First-principles data

Formula & Symmetry & System & Method & Remark & Result \\
\hline
KSrHgBi & F-43m & - & PET-MAD-S 1.6 (machine-learned potential) & - & G_Hill 15.25 GPa; E_VRH 37.77 GPa; elastic stiffness c11 47.25 GPa; elastic stiffness c12 12.45 GPa; elastic stiffness c44 13.97 GPa; VRH Poisson's ratio 0.238 \\
Ti2Pd3Ag & P4mm & - & BEEF-vdW & - & mean density of states in a window of roughly ±0.2 eV centred on E_F 0.504 states/eV per atom \\
Lu4Te3SeS3 & C2 & - & r2SCAN & - & average distance from the Lu site to its 7 nearest neighbors 2.913 angstrom \\
LiCuAl2SeTe3 & P1 & - & HSE06 & - & formation energy per atom -0.8 eV per atom \\
Fe6InSi & P4/mmm & - & SOGGA11 & - & average volume per atom 13 Å3/atom \\
Pb3MgSe4 & P4/mmm & - & PET-OMat-S (machine-learned potential) & without LO-TO splitting & ω_max(Γ) 208 1/cm \\
InAlO3 & C2/m & - & r2SCAN+D3(BJ) & - & lowest optical-branch frequency at the BZ center (negative for an imaginary mode) 103.8 1/cm \\
Ti2Nb2VN5 & P3m1 & - & PET-OMAD-S (machine-learned potential) & - & bulk modulus B 282 GPa \\
Sn5SSe3Te & R3m & - & N12 & - & theoretical bandgap 0.3 eV \\
CsErS2 & R-3m & - & r2SCAN & - & magnetic moment per atom 0.8 Bohr magnetons per atom \\
Mg2BiS & R-3m & - & AM05 & - & average volume per atom 23 Å3/atom \\
TaTiMn & Imma & - & PET-OMat-S (machine-learned potential) & - & average volume per atom 15 Å3/atom \\
La4Mg3Ga & R-3m & at 3 GPa & HSE06 & without LO-TO splitting & ω_max(Γ) 222 1/cm \\
LaPd2Ag3 & P6/mmm & - & PBEsol & - & mean density of states in a window of roughly ±0.2 eV centred on E_F 0.287 states/eV per atom; G_Hill 44.67 GPa; E_VRH 118.7 GPa; elastic stiffness c11 175.0 GPa; elastic stiffness c12 93.65 GPa; elastic stiffness c13 74.29 GPa \\
YTi2N3 & I4/mmm & at 1.5 GPa & r2SCAN & - & lowest optical-branch frequency at the BZ center (negative for an imaginary mode) 193.0 1/cm \\
Ga2PBi & I-42d & - & HSE12s+SOC & - & theoretical bandgap 0.2 eV \\